| Formula | System | Functional | Remark | log10 of the upper-bound first-order rate constant (s⁻¹) at 300 °C under 100 Pa of N2 |
|---|---|---|---|---|
| gas-phase reaction Al(EtCp)(CH3)2 → AlH(CH3)2 + cyclo[C(CHCH3)CHCHCHCH] | - | transition-state theory on ωB97M(2)//PBE0-D3(BJ) with Lindemann falloff | the same calculation in ωB97M-V missed its lab check on main-group rates; the saddle lies below the separated products; a bond opens before this saddle, over an unknown barrier | -2.9 |
| gas-phase reaction Ir(hfac)(CO)2 → Ir(CF3)(CO)2 + CF3C(O)CHCO | hfac: hexafluoroacetylacetonate | transition-state theory on ωB97M-V//PBE0-D3(BJ) with Lindemann falloff | this method missed its lab check on main-group rates; the saddle lies below the separated products; a bond opens before this saddle, over an unknown barrier | -10.0 |
| gas-phase reaction CH3C(NH)NH2 → CH2C(NH)NH2 + H | - | a collision-limit estimate on r2SCAN-D4//PBE0-D3(BJ) with Lindemann falloff | not checked against measurements | -17.8 |
| the gas-phase reaction Zr(CH3O)(MeCp)2(CH3) → Zr(MeCp)2(CH3) + CH3O | - | a collision-limit estimate on r2SCAN-D4//PBE0-D3(BJ) with Lindemann falloff | not checked against measurements | -17.5 |
| gas-phase reaction CH2CHCHCH2 → CH2CHCCH2 + H | - | a collision-limit estimate on PBE0-D3(BJ) with Lindemann falloff | not checked against measurements | -18.8 |
| gas-phase reaction Al(C2H5)2I → Al(C2H5)I + C2H5 | - | a collision-limit estimate on CCSD(T)//PBE0-D3(BJ) with Lindemann falloff | not checked against measurements | -8.3 |
| gas-phase reaction Al(CH3CH(CH3)O)(N(CH3)2)2 → Al(CH3CH(CH3)O)(N(CH3)2) + N(CH3)2 | - | a collision-limit estimate on CCSD(T)//PBE0-D3(BJ) with Lindemann falloff | not checked against measurements | -14.9 |
| gas-phase reaction Al(CH3CH(CH2)CH3)F2 → AlF2 + CH3CH(CH2)CH3 | - | a collision-limit estimate on r2SCAN-D4//PBE0-D3(BJ) with Lindemann falloff | not checked against measurements | -8.7 |
| the gas-phase reaction AlHBr2 → AlBr2 + H | - | a collision-limit estimate on PBE0-D3(BJ) with Lindemann falloff | not checked against measurements | -16.6 |
| the gas-phase reaction cyclo[C(CH3)(SiH3)CHCHCHCH] → MeCp + SiH3 | - | a collision-limit estimate on r2SCAN-D4//PBE0-D3(BJ) with Lindemann falloff | not checked against measurements | -3.1 |
| gas-phase reaction Co(iPr-dad)2 → Co(iPr-dad) + iPr-dad | iPr-dad: 1,4-diisopropyl-1,4-diazabutadiene | a collision-limit estimate on PBE0-D3(BJ) with Lindemann falloff | not checked against measurements; a ground state's spin is unsure | -7.5 |
| the gas-phase reaction Al(N(CH3)2)2I → Al(N(CH3)2)2 + I | - | a collision-limit estimate on CCSD(T)//PBE0-D3(BJ) with Lindemann falloff | not checked against measurements | -16.1 |
| gas-phase reaction Ni(EtCp)2 → Ni(EtCp) + EtCp | - | a collision-limit estimate on PBE0-D3(BJ) with Lindemann falloff | not checked against measurements | -10.6 |
| gas-phase reaction WOCl2 → WOCl + Cl | - | a collision-limit estimate on r2SCAN-D4//PBE0-D3(BJ) with Lindemann falloff | not checked against measurements; a ground state's spin is unsure | -27.8 |
| gas-phase reaction Cu(iPr-amd) → Cu + iPr-amd | iPr-amd: N,N'-diisopropylacetamidinate | a collision-limit estimate on r2SCAN-D4//PBE0-D3(BJ) with Lindemann falloff | not checked against measurements | -6.9 |
| the gas-phase reaction Al(iPr-amd)(C2H5)2 → Al(CH3CH(CH3)NC(CH3)NCHCH3)(C2H5)2 + CH3 | iPr-amd: N,N'-diisopropylacetamidinate | a collision-limit estimate on r2SCAN-D4//PBE0-D3(BJ) with Lindemann falloff | not checked against measurements | -5.9 |